Tricarbonyl(trimethylenemethane)ruthenium adsorbed on Si0.5Ge0.5(100)-(2×1), with one H on each dimer atom (1.22 nm² cell) was studied in r2SCAN+rVV10 (remark: one random arrangement of the alloy), where its change in surface dipole moment per simulation cell upon adsorption (positive when its positive end faces outward) equals -0.07 e Å, its ZPVE contribution to the adsorption energy equals 0.01 eV and its ΔS_ads^harm at 250 °C, 1 bar equals -170 J/(mol K). Within r2SCAN+rVV10, H2 adsorbed on a full inhibitor layer of bis(dimethylamino)dimethylsilane (bound by SiMe2(NMe2)2 + H* → SiC4H12N* + C2H7N; 2.1 per nm²) on amorphous SiO2 film surface with an areal OH density of 4.1/nm² (1.45 nm² of surface per supercell) (remark: one patch of a glass that a learned potential made; the slab has a lower form) is found to have a change in surface dipole moment per simulation cell upon adsorption (positive when its positive end faces outward) of -0.02 e Å, a ZPVE contribution to the adsorption energy of 0.07 eV and a ΔS_ads^harm at 250 °C, 1 bar of -86 J/(mol K). Within r2SCAN+rVV10, methylsilane adsorbed on Si(100)-(2×1) with two Cl per dimer, one on each dimer atom (1.18 nm² of surface per supercell) is found to have a change in surface dipole moment per simulation cell upon adsorption (positive when its positive end faces outward) of -0.06 e Å, a ZPVE contribution to the adsorption energy of 0.02 eV and a ΔS_ads^harm at 250 °C, 1 bar of -117 J/(mol K). Within r2SCAN+rVV10, aniline adsorbed on clean (110) facet of Ta (1.23 nm² of surface per supercell) is found to have a change in surface dipole moment per simulation cell upon adsorption (positive when its positive end faces outward) of 0.86 e Å, a Φ(with adsorbate) − Φ(without adsorbate) of -1.29 eV, a ZPVE contribution to the adsorption energy of -0.11 eV and a ΔS_ads^harm at 250 °C, 1 bar of -217 J/(mol K). MoF6 adsorbed on amorphous TiO2 film surface with an areal OH density of 4.1/nm² (1.46 nm² of surface per supercell) was studied in r2SCAN+rVV10 (remark: one patch of a glass that a learned potential made), where its change in surface dipole moment per simulation cell upon adsorption (positive when its positive end faces outward) equals -0.30 e Å, its ZPVE contribution to the adsorption energy equals 0.10 eV and its ΔS_ads^harm at 250 °C, 1 bar equals -195 J/(mol K). Within r2SCAN+rVV10, pentakis(dimethylamido)tantalum adsorbed on amorphous HfO2 with 6.7 OH per nm² (1.19 nm² cell) (remark: a lower, reacted state exists; one patch of a glass that a learned potential made) is found to have a change in surface dipole moment per simulation cell upon adsorption (positive when its positive end faces outward) of -0.05 e Å, a ZPVE contribution to the adsorption energy of 0.05 eV and a ΔS_ads^harm at 250 °C, 1 bar of -236 J/(mol K). H2O adsorbed on a full inhibitor layer of HCOOH (bound by HCOOH → CHO2* + ½ H2; 6.7 per nm²) on clean (111) facet of Cu (1.48 nm² of surface per supercell) was studied in r2SCAN+rVV10 (remark: includes a rearrangement of the surface), where its change in surface dipole moment per simulation cell upon adsorption (positive when its positive end faces outward) equals 0.01 e Å, its Φ(with adsorbate) − Φ(without adsorbate) equals 0.00 eV, its ZPVE contribution to the adsorption energy equals 0.15 eV and its ΔS_ads^harm at 250 °C, 1 bar equals -164 J/(mol K). Within r2SCAN+rVV10, MoO2Cl2 adsorbed on (0001)-oriented 4H-SiC whose topmost Si atoms each carry one OH (0.98 nm² of surface per supercell) (remark: on the hexagonally stacked one of this polytype's two terraces) is found to have a change in surface dipole moment per simulation cell upon adsorption (positive when its positive end faces outward) of 0.17 e Å, a ZPVE contribution to the adsorption energy of 0.01 eV and a ΔS_ads^harm at 250 °C, 1 bar of -161 J/(mol K). Trichloro(cyclopentadienyl)hafnium adsorbed on clean TiN(100) surface (1.16 nm² of surface per supercell) was studied in r2SCAN+rVV10, where its change in surface dipole moment per simulation cell upon adsorption (positive when its positive end faces outward) equals -0.34 e Å, its Φ(with adsorbate) − Φ(without adsorbate) equals 0.49 eV, its ZPVE contribution to the adsorption energy equals 0.04 eV and its ΔS_ads^harm at 250 °C, 1 bar equals -222 J/(mol K). H2 adsorbed on amorphous Si3N4 with 4.3 NH2 and 4.3 NH per nm², carrying the product of Mo(CO)6 → Mo(CO)5* + CO (1.16 nm² cell) was studied in r2SCAN+rVV10 (remark: one patch of a glass that a learned potential made; the slab has a lower form), where its change in surface dipole moment per simulation cell upon adsorption (positive when its positive end faces outward) equals 0.00 e Å, its ZPVE contribution to the adsorption energy equals 0.06 eV and its ΔS_ads^harm at 250 °C, 1 bar equals -74 J/(mol K). (tert-butylimido)tris(dimethylamido)tantalum adsorbed on clean (0001) facet of Ru (1.01 nm² of surface per supercell) was studied in r2SCAN+rVV10 (remark: crowded by its periodic images), where its change in surface dipole moment per simulation cell upon adsorption (positive when its positive end faces outward) equals 1.02 e Å, its Φ(with adsorbate) − Φ(without adsorbate) equals -1.86 eV, its ZPVE contribution to the adsorption energy equals -0.01 eV and its ΔS_ads^harm at 250 °C, 1 bar equals -303 J/(mol K). Trimethylgallium adsorbed on bare Mo(110) (1.12 nm² cell) was studied in r2SCAN+rVV10 (remark: a lower, reacted state exists), where its change in surface dipole moment per simulation cell upon adsorption (positive when its positive end faces outward) equals 0.39 e Å, its Φ(with adsorbate) − Φ(without adsorbate) equals -0.66 eV, its ZPVE contribution to the adsorption energy equals -0.02 eV and its ΔS_ads^harm at 250 °C, 1 bar equals -213 J/(mol K). Within r2SCAN+rVV10, H2 adsorbed on a full inhibitor layer of acetylacetone (enol) (bound by Hacac + OH* → C5H7O2* + H2O; 3.0 per nm²) on hydroxylated m-ZrO2(-111), bridging OH coverage 4.5 nm⁻² (1.33 nm² of surface per supercell) is found to have a change in surface dipole moment per simulation cell upon adsorption (positive when its positive end faces outward) of 0.06 e Å, a ZPVE contribution to the adsorption energy of 0.08 eV and a ΔS_ads^harm at 250 °C, 1 bar of -90 J/(mol K). Within r2SCAN+rVV10, B2H6 adsorbed on amorphous Al2O3 film surface with an areal OH density of 7.2/nm² (1.11 nm² of surface per supercell) (remark: includes a surface proton's move; one patch of a glass that a learned potential made; the slab has a lower form) is found to have a change in surface dipole moment per simulation cell upon adsorption (positive when its positive end faces outward) of -0.09 e Å, a ZPVE contribution to the adsorption energy of 0.05 eV and a ΔS_ads^harm at 250 °C, 1 bar of -128 J/(mol K). 3-hexyne adsorbed on amorphous MoO3 with 4.1 OH per nm² (a model of molybdenum's native oxide) (1.46 nm² cell) was studied in r2SCAN+rVV10 (remark: one patch of a glass that a learned potential made), where its change in surface dipole moment per simulation cell upon adsorption (positive when its positive end faces outward) equals 0.27 e Å, its ZPVE contribution to the adsorption energy equals 0.03 eV and its ΔS_ads^harm at 250 °C, 1 bar equals -165 J/(mol K). (1-ethyl-1,4-cyclohexadiene)(ethylbenzene)ruthenium adsorbed on (3 NH2 + 1 NH3) per 4 top Al atoms on AlN(0001) (1.00 nm² of surface per supercell) was studied in r2SCAN+rVV10 (remark: crowded by its periodic images; the polar slab has an unscreened field), where its change in surface dipole moment per simulation cell upon adsorption (positive when its positive end faces outward) equals -0.02 e Å, its ZPVE contribution to the adsorption energy equals 0.01 eV and its ΔS_ads^harm at 250 °C, 1 bar equals -197 J/(mol K). Within r2SCAN+rVV10, bis(cyclopentadienyl)ruthenium adsorbed on amorphous WO3 with 4.1 OH/nm² (model of the native oxide on W) (1.46 nm² of surface per supercell) (remark: one patch of a glass that a learned potential made) is found to have a change in surface dipole moment per simulation cell upon adsorption (positive when its positive end faces outward) of 0.59 e Å, a ZPVE contribution to the adsorption energy of 0.05 eV and a ΔS_ads^harm at 250 °C, 1 bar of -171 J/(mol K). Within r2SCAN+rVV10, H2O adsorbed on a full inhibitor layer of benzaldehyde (bound by benzaldehyde → C7H5O* + ½ H2; 2.0 per nm²) on clean (110) facet of W (1.48 nm² of surface per supercell) (remark: includes a rearrangement of the surface) is found to have a change in surface dipole moment per simulation cell upon adsorption (positive when its positive end faces outward) of 0.13 e Å, a Φ(with adsorbate) − Φ(without adsorbate) of -0.16 eV, a ZPVE contribution to the adsorption energy of 0.10 eV and a ΔS_ads^harm at 250 °C, 1 bar of -150 J/(mol K). Within r2SCAN+rVV10, butanal adsorbed on bare Co(0001) (0.84 nm² cell) is found to have a change in surface dipole moment per simulation cell upon adsorption (positive when its positive end faces outward) of 0.42 e Å, a Φ(with adsorbate) − Φ(without adsorbate) of -0.90 eV, a ZPVE contribution to the adsorption energy of 0.02 eV and a ΔS_ads^harm at 250 °C, 1 bar of -188 J/(mol K). Within r2SCAN+rVV10, HfCl4 adsorbed on wurtzite CoO(0001) with 5.7 bridging OH per nm² (a model of native cobalt oxide) (1.40 nm² of surface per supercell) (remark: includes a rearrangement of the surface) is found to have a change in surface dipole moment per simulation cell upon adsorption (positive when its positive end faces outward) of -0.85 e Å, a ZPVE contribution to the adsorption energy of 0.04 eV and a ΔS_ads^harm at 250 °C, 1 bar of -177 J/(mol K). Within r2SCAN+rVV10, H2 adsorbed on a full inhibitor layer of acetylacetone (enol) (bound by Hacac + OH* → C5H7O2* + H2O; 3.1 per nm²) on amorphous Ta2O5 film surface with an areal OH density of 4.7/nm² (1.27 nm² of surface per supercell) (remark: one patch of a glass that a learned potential made; the slab has a lower form) is found to have a change in surface dipole moment per simulation cell upon adsorption (positive when its positive end faces outward) of 0.00 e Å, a ZPVE contribution to the adsorption energy of 0.05 eV and a ΔS_ads^harm at 250 °C, 1 bar of -68 J/(mol K). HfI4 adsorbed on bare C54-TiSi2(001) (1.57 nm² cell) was studied in r2SCAN+rVV10 (remark: the slab has a lower form), where its change in surface dipole moment per simulation cell upon adsorption (positive when its positive end faces outward) equals -0.34 e Å, its Φ(with adsorbate) − Φ(without adsorbate) equals 0.36 eV, its ZPVE contribution to the adsorption energy equals 0.04 eV and its ΔS_ads^harm at 250 °C, 1 bar equals -210 J/(mol K). SiH3Cl adsorbed on pristine Ge(100) with tilted dimers in a p(2×2) arrangement (1.28 nm² of surface per supercell) was studied in r2SCAN+rVV10, where its change in surface dipole moment per simulation cell upon adsorption (positive when its positive end faces outward) equals 0.23 e Å, its ZPVE contribution to the adsorption energy equals 0.02 eV and its ΔS_ads^harm at 250 °C, 1 bar equals -132 J/(mol K). Within r2SCAN+rVV10, RuO4 adsorbed on disordered RuO2 on Ru(0001) with an OH density of 3.8 nm⁻² (ruthenium native-oxide model) (1.57 nm² of surface per supercell) (remark: a structure isn't fully relaxed; includes a rearrangement of the surface; its electronic state is in doubt; one patch of a glass that a learned potential made) is found to have a change in surface dipole moment per simulation cell upon adsorption (positive when its positive end faces outward) of -0.12 e Å, a Φ(with adsorbate) − Φ(without adsorbate) of 0.14 eV, a ZPVE contribution to the adsorption energy of 0.04 eV and a ΔS_ads^harm at 250 °C, 1 bar of -191 J/(mol K).